formula & space group & case & functional & remark & result \\
\hline
La2CoCuO6 & R-3, #148 & neutral La antisite on the Co site, 40-atom cell & r2SCAN & doubtful: the cells may be in different spin or electronic states, so their differences needn't come from the stated change & N(E) within ~0.4 eV of E_F 0.248 states/eV per atom; spin polarization P close to the Fermi level -17.30 %; total magnetization of the cell 5.251 μ_B; largest single-site spin moment (m_max) 0.827 μ_B \\
pentatitanium trisilicide & I4/mcm, #140 & neutral B interstitial, 32-atom cell, Si-rich & HSE06 & doubtful: it includes the strain energy of another functional's geometry & defect formation enthalpy ΔH_f 0.42 eV \\
Ga5AlN6 & C222, #21 & neutral Ga vacancy defect (site 1 of 3), 24-atom cell & r2SCAN & doubtful: the cell, or its vacuum, may be too small for this result & total magnetization of the cell 1 μ_B; largest single-site spin moment (m_max) 0.417 μ_B \\
MgYPt2 (110) & P4/mmm, #123 & 7.3 Å film & PBEsol & - & E_surf 1.15 J/m^2 \\
NbW3S5Te3 & P3m1, #156 & As atom occupying a S lattice site (site 3 of 5), 1 in 15 & r²SCAN+D3(BJ) & - & energy of substitution 1.59 eV \\
Mg5Zr4 (100) & I4/mmm, #139 & 9.8 Å film & PBEsol & - & E_surf 1.09 J/m^2 \\
Be2Zr & Cmmm & - & PET-OMAD-S (machine-learned potential) & - & atomic volume 13.4 Å³ per atom \\
RhNiCu2 (100) & I-4m2, #119 & 3.6 Å film & HSE06 & doubtful & work function Φ 4.49 eV \\